Calculations on hexagonal FeNiAs (P-62m, No. 189) with r²SCAN yield a bulk modulus B of 145 GPa.
With r²SCAN, we obtain for orthorhombic FeRhO4 (Cmmm, No. 65) a net magnetic moment μ of 0.00 Bohr magnetons per atom.
With the learned potential PET-MAD, at its own relaxed structure and not DFT's, we obtain for orthorhombic Rh2IrZn5 (Imma, No. 74) an equilibrium volume predicted by a machine-learned interatomic potential of 13.53 A^3/atom, a MLIP formation energy (MLIP-relaxed structures) of -0.392 eV/atom and a MLIP energy above competing phases (MLIP-relaxed structures) of 21 meV per atom.
Calculations on orthorhombic DyHO (Pnma, No. 62) with r²SCAN yield a formation enthalpy of -2.52 eV/atom.
Calculations on Y2HgF7 (C2/m) with GGA-PBE yield a volume of 14.1 A^3/atom.
With r²SCAN, we obtain for monoclinic MnVO3 (Cc, No. 9) a highest magnetic moment on any atom of 3.35 μB, a saturation magnetization of 0.00 T and an energy of the lowest non-ferromagnetic order relative to the ferromagnetic state of -14 meV per magnetic atom.
With r2SCAN+rVV10, we obtain for HoO(OH) (P63mc) a volume of 10.4 A^3/atom.
Calculations on orthorhombic NaFeSe2 (Pna21, No. 33) with r2SCAN+rVV10 yield a net magnetic moment μ of 0.00 Bohr magnetons per atom.